Calculated properties

Calculations on a Zn atom (bonded to 4 O; 2.43 Å from the defect) at interstitial H (charge -1; as H on metal; nearest metals Zn at 1.7 Å, Zn at 1.8 Å, Zn at 2.4 Å, Zn at 2.6 Å and Zn at 2.6 Å) in amorphous In-Ga-Zn oxide (In:Ga:Zn = 1:1:4) with r2SCAN (remark: such values missed their lab check; a learned potential made the glass; usually not the lowest form at this charge; the sign means little, as η is near 1) yield an electric quadrupole interaction constant C_Q(⁶⁷Zn) of 15.5 MHz and an asymmetry ηQ of the quadrupole coupling tensor of 0.96.
With LAK on r2SCAN geometries, we obtain for a Zn atom (bonded to 5 O at 1.95 to 2.36 Å) in amorphous In-Ga-Zn oxide (In:Ga:Zn = 2:1:2) (defect-free, quenched sample 3) (remark: such values missed their lab check; a learned potential made the glass; the sign means little, as η is near 1) an electric quadrupole interaction constant C_Q(⁶⁷Zn) of 21.0 MHz.
Calculations on a Zn atom (bonded to 5 O at 1.95 to 2.13 Å) in amorphous InGaZnO₄ quenched at 270 K/ps (defect-free, quenched sample 6) with HSE06 on r2SCAN geometries (remark: such values missed their lab check; a learned potential made the glass) yield an electric quadrupole interaction constant C_Q(⁶⁷Zn) of 26.8 MHz.
With LAK on r2SCAN geometries, we obtain for a Zn atom (bonded to 3 O; to 4 O without the defect; 3.89 Å from the defect) at an O vacancy holding two H (charge 0; as two H on metals; the missing O was bonded to 1 In and 2 Ga; nearest metals Ga at 2.1 Å, Ga at 2.4 Å, In at 2.5 Å, Ga at 2.9 Å and Ga at 3.3 Å) in amorphous phase of In-Ga-Zn-O with 1:4:1 cation stoichiometry (remark: such values missed their lab check; a learned potential made the glass) an electric quadrupole interaction constant C_Q(⁶⁷Zn) of 41.4 MHz.
Calculations on a Zn atom (bonded to 4 O at 1.90 to 2.04 Å) in amorphous phase of In-Ga-Zn-O with 2:1:3 cation stoichiometry (defect-free, quenched sample 2) with r2SCAN with semicore states (remark: such values missed their lab check; a learned potential made the glass) yield an electric quadrupole interaction constant C_Q(⁶⁷Zn) of -17.4 MHz.
With r2SCAN, we obtain for a Zn atom (bonded to 4 O; 2.52 Å from the defect) at interstitial H (charge -1; as a hydroxyl; nearest metals Zn at 2.4 Å, Zn at 2.5 Å, In at 2.6 Å, In at 2.6 Å and In at 2.8 Å) in amorphous indium zinc oxide with an atomic In:Zn ratio of 1:2 (remark: such values missed their lab check; a learned potential made the glass; it may ionize in a larger cell; metals trap two of the electrons, and in HSE06 such forms are almost never as stable as charge +1; includes a lasting rearrangement of the glass; the sign means little, as η is near 1) an electric quadrupole interaction constant C_Q(⁶⁷Zn) of 13.0 MHz and an asymmetry ηQ of the quadrupole coupling tensor of 0.96.
With LAK on r2SCAN geometries, we obtain for a Zn atom (bonded to 4 O; 3.92 Å from the defect) at interstitial H (charge -1; as H on metal; nearest metals Zn at 1.7 Å, Zn at 1.8 Å, In at 2.8 Å, Zn at 2.9 Å and Zn at 3.1 Å) in amorphous indium zinc oxide with an atomic In:Zn ratio of 1:1 (remark: such values missed their lab check; a learned potential made the glass; usually not the lowest form at this charge) an electric quadrupole interaction constant C_Q(⁶⁷Zn) of 25.4 MHz.
With r2SCAN, we obtain for a Zn atom (bonded to 3 O; to 4 O without the defect; 2.35 Å from the defect) at an O vacancy holding one H (charge +1; as H on metal; the missing O was bonded to 1 Ga and 2 Zn; nearest metals Ga at 1.8 Å, Zn at 1.9 Å, Zn at 2.3 Å, Zn at 2.6 Å and Ga at 3.3 Å) in amorphous In-Ga-Zn oxide (In:Ga:Zn = 1:3:6) (remark: such values missed their lab check; a learned potential made the glass) an electric quadrupole interaction constant C_Q(⁶⁷Zn) of 51.6 MHz and an asymmetry ηQ of the quadrupole coupling tensor of 0.64.
Calculations on a Zn atom (bonded to 4 O; 3.27 Å from the defect) at an O vacancy holding one H (charge -1; as H on metal; the missing O was bonded to 1 In and 2 Ga; nearest metals Ga at 1.8 Å, In at 2.1 Å, Ga at 2.7 Å, In at 3.2 Å and Zn at 3.3 Å) in amorphous In-Ga-Zn oxide (In:Ga:Zn = 2:1:1) with r2SCAN (remark: such values missed their lab check; a learned potential made the glass; it may ionize in a larger cell; metals trap two of the electrons, and in HSE06 such forms are almost never as stable as charge +1; includes a lasting rearrangement of the glass) yield an electric quadrupole interaction constant C_Q(⁶⁷Zn) of 29.6 MHz and an asymmetry ηQ of the quadrupole coupling tensor of 0.88.
With HSE06 on r2SCAN geometries, we obtain for a Zn atom (bonded to 4 O at 1.93 to 1.99 Å) in amorphous phase of In-Ga-Zn-O with 5:1:6 cation stoichiometry (defect-free, quenched sample 3) (remark: such values missed their lab check; a learned potential made the glass) an electric quadrupole interaction constant C_Q(⁶⁷Zn) of 22.1 MHz.
With r2SCAN, we obtain for a Zn atom (bonded to 4 O; 2.47 Å from the defect) at interstitial H (charge +1; as a hydroxyl; nearest metals Zn at 2.5 Å, Zn at 2.5 Å, Zn at 2.6 Å, Zn at 2.6 Å and Zn at 2.6 Å) in amorphous In-Zn oxide (In:Zn = 1:3) (remark: such values missed their lab check; a learned potential made the glass; includes a lasting rearrangement of the glass) an electric quadrupole interaction constant C_Q(⁶⁷Zn) of 26.4 MHz and an asymmetry ηQ of the quadrupole coupling tensor of 0.20.
Calculations on a Zn atom (bonded to 5 O at 1.97 to 2.28 Å) in amorphous phase of In-Ga-Zn-O with 4:1:1 cation stoichiometry (defect-free, quenched sample 4) with HSE06 on r2SCAN geometries (remark: such values missed their lab check; a learned potential made the glass) yield an electric quadrupole interaction constant C_Q(⁶⁷Zn) of -18.6 MHz.
Calculations on a Zn atom (bonded to 5 O; 3.61 Å from the defect) at interstitial H (charge +1; as a hydroxyl; nearest metals Zn at 2.4 Å, Zn at 2.5 Å, Zn at 2.7 Å, Ga at 3.1 Å and Ga at 3.1 Å) in amorphous In-Ga-Zn oxide (In:Ga:Zn = 1:2:1) with HSE06 on r2SCAN geometries (remark: such values missed their lab check; a learned potential made the glass) yield an electric quadrupole interaction constant C_Q(⁶⁷Zn) of 13.6 MHz.
With r2SCAN, we obtain for a Zn atom (with a share of the trapped electrons; neighbours O at 1.99, 1.99 and 2.04 Å; nearest metal Ga at 2.41 Å; 4.89 Å from the defect) at an O vacancy holding one H (charge -1; as H on metal; the missing O was bonded to 1 Ga and 2 Zn; nearest metals Zn at 1.8 Å, Zn at 2.1 Å, Zn at 2.7 Å, Zn at 2.7 Å and Ga at 2.9 Å) in amorphous gallium zinc oxide with an atomic Ga:Zn ratio of 1:5 (remark: such values missed their lab check; a learned potential made the glass; metals trap two of the electrons, and in HSE06 such forms are almost never as stable as charge +1) an electric quadrupole interaction constant C_Q(⁶⁷Zn) of -12.6 MHz and an asymmetry ηQ of the quadrupole coupling tensor of 0.64.
With r2SCAN, we obtain for a Zn atom (bonded to 4 O; to 5 O without the defect; 1.87 Å from the defect) at an O vacancy (charge 0; the missing O was bonded to 2 In, 1 Ga and 1 Zn; nearest metals In at 1.7 Å, Zn at 1.9 Å, In at 2.5 Å, Ga at 2.6 Å and Zn at 3.5 Å) in amorphous In-Ga-Zn oxide (In:Ga:Zn = 4:2:3) (remark: such values missed their lab check; a learned potential made the glass; it may ionize in a larger cell) an electric quadrupole interaction constant C_Q(⁶⁷Zn) of -8.7 MHz and an asymmetry ηQ of the quadrupole coupling tensor of 0.23.
With r2SCAN, we obtain for a Zn atom (bonded to 4 O at 1.91 to 2.09 Å) in amorphous phase of In-Ga-Zn-O with 3:1:2 cation stoichiometry (defect-free, quenched sample 4) (remark: such values missed their lab check; a learned potential made the glass; the sign means little, as η is near 1) an electric quadrupole interaction constant C_Q(⁶⁷Zn) of 23.0 MHz and an asymmetry ηQ of the quadrupole coupling tensor of 0.99.
With r2SCAN, we obtain for a Zn atom (bonded to 4 O; 2.42 Å from the defect) at interstitial H (charge +1; as a hydroxyl; nearest metals Ga at 2.4 Å, Zn at 2.4 Å, Zn at 2.4 Å, Zn at 2.7 Å and Zn at 2.9 Å) in amorphous gallium zinc oxide with an atomic Ga:Zn ratio of 1:2 (remark: such values missed their lab check; a learned potential made the glass; includes a lasting rearrangement of the glass) an electric quadrupole interaction constant C_Q(⁶⁷Zn) of -11.9 MHz and an asymmetry ηQ of the quadrupole coupling tensor of 0.58.
With HSE06 on r2SCAN geometries, we obtain for a Zn atom (bonded to 4 O; 3.38 Å from the defect) at interstitial H (charge +1; as a hydroxyl; nearest metals Ga at 2.4 Å, Zn at 2.5 Å, Zn at 2.6 Å, Zn at 3.1 Å and Ga at 3.2 Å) in amorphous phase of In-Ga-Zn-O with 5:1:3 cation stoichiometry (remark: such values missed their lab check; a learned potential made the glass; includes a lasting rearrangement of the glass) an electric quadrupole interaction constant C_Q(⁶⁷Zn) of 27.4 MHz.
Calculations on a Zn atom (bonded to 3 O; to 4 O without the defect; 3.50 Å from the defect) at interstitial H (charge -1; as H on metal; nearest metals In at 1.8 Å, In at 2.0 Å, Ga at 3.2 Å, In at 3.3 Å and Zn at 3.5 Å) in amorphous In-Ga-Zn oxide (In:Ga:Zn = 10:1:1) with HSE06 on r2SCAN geometries (remark: such values missed their lab check; a learned potential made the glass; usually not the lowest form at this charge) yield an electric quadrupole interaction constant C_Q(⁶⁷Zn) of 44.1 MHz.